DFT results

Within r²SCAN+rVV10 with HSE06 band edges, orthorhombic In4Te3(010)/cubic BP(110) is found to have a valence offset (film less substrate) of 0.253 eV and a conduction offset (film less substrate) of -1.23 eV. Pnnm InS(010) on Pa-3 MgTe2(110) was studied in r²SCAN+rVV10 with HSE06 band edges, where its valence offset (film less substrate) equals -0.551 eV and its conduction offset (film less substrate) equals -0.405 eV. a cubic Ar(100)/tetragonal CaZnF4(001) junction was studied in r²SCAN+rVV10, where its work of separation equals 0.0867 J/m², its shortest distance across equals 3.64 Å and its interface dipole equals -0.0216 eV. Within r²SCAN+rVV10, a cubic Rb2O(111)/TiO2(101) [P42/mnm] junction is found to have a work of separation of 0.481 J/m², a shortest distance across of 2.80 Å and an interface dipole of -3.02 eV.